Computed values

amorphous Ta2O5 with 4.7 OH per nm², reaction O-H* + Ru(tmm)(CO)3 → O-Ru(CO)3(tmm·H)* (Ru(tmm)(CO)3 = tricarbonyl(trimethylenemethane)ruthenium), 1.27 nm² cell, gas at 10 Pa / transition-state theory on optB88-vdW//r²SCAN+rVV10 (remark: r2SCAN+rVV10 missed its lab check on sticking probabilities; a lower path may exist; one patch of a glass that a learned potential made; the slab has a lower form) / Arrhenius activation energy referenced to the adsorbed state at 250 °C 1.00 eV / log10(k/s⁻¹) from the adsorbed state at 250 °C 3.2 / log10(k_−1/s⁻¹) for the reverse step at 250 °C 4.1 / log10(forward TOF / s⁻¹) at 250 °C, without the back reaction -0.9
a-SiO2 (4.1 OH/nm²), reaction [CH3O3S]* + HfCl4 → Cl* + [CH3O3S]HfCl3 at a full inhibitor layer of methanesulfonic acid (bound by MeSO3H + OH* → CH3SO3* + H2O; 3.4 per nm²), cell footprint 1.45 nm², gas pressure set to 10 Pa / transition-state theory on rev-vdW-DF2//r²SCAN+rVV10 (remark: not checked against measurements; one patch of a glass that a learned potential made; the slab has a lower form; with estimated vibrations) / Arrhenius activation energy referenced to the adsorbed state at 250 °C 1.32 eV / log10(k/s⁻¹) from the adsorbed state at 250 °C 0.4 / log10(k_−1/s⁻¹) for the reverse step at 250 °C 4.4 / activation energy from the local Arrhenius slope for gaseous product desorption at 250 °C 0.96 eV / decadic logarithm of the rate constant for release of the gaseous product from the surface in s⁻¹ at 250 °C 11.1 / log10 of the probability of reaction per gas-surface collision at 250 °C -9.1
TiN (100), bare, reaction Ru(dmbd)(CO)3 → Ru(dmbd)(CO)2* + CO* (Ru(dmbd)(CO)3 = tricarbonyl(2,3-dimethylbutadiene)ruthenium) at a full inhibitor layer of trimethoxy(propyl)silane (bound by Si(nPr)(OMe)3 → SiC5H13O2* + CH3O*; 1.7 per nm²), cell footprint 1.78 nm², gas pressure set to 10 Pa / transition-state theory on r²SCAN+rVV10 (remark: not checked against measurements; an unconfirmed saddle; its electronic state is in doubt; with estimated vibrations) / Arrhenius activation energy referenced to the adsorbed state at 250 °C 1.46 eV / log10 of the pre-exponential factor for the reaction from the adsorbed state in s⁻¹ at 250 °C 11.8 / log10(k/s⁻¹) from the adsorbed state at 250 °C -2.2 / log10(forward TOF / s⁻¹) at 250 °C, without the back reaction -12.0
a-InGaZnO4 (6.9 OH/nm²), reaction HfCl4 → HfCl3* + Cl* at a full inhibitor layer of (dimethylamino)trimethylsilane (bound by SiMe3(NMe2) + H* → SiC3H9* + C2H7N; 3.4 per nm²), less one molecule per cell,, cell footprint 1.16 nm², gas pressure set to 10 Pa / transition-state theory on r²SCAN+rVV10 (remark: not checked against measurements; from a constrained structure, not a true saddle; one patch of a glass that a learned potential made; the slab has a lower form; the top may be a constrained point on the way into the layer; with estimated vibrations) / Arrhenius activation energy referenced to the adsorbed state at 250 °C 0.09 eV / log10 of the pre-exponential factor for the reaction from the adsorbed state in s⁻¹ at 250 °C 12.1 / log10(k/s⁻¹) from the adsorbed state at 250 °C 11.3 / log10(k_−1/s⁻¹) for the reverse step at 250 °C -1.6 / log10(forward TOF / s⁻¹) at 250 °C, without the back reaction 2.7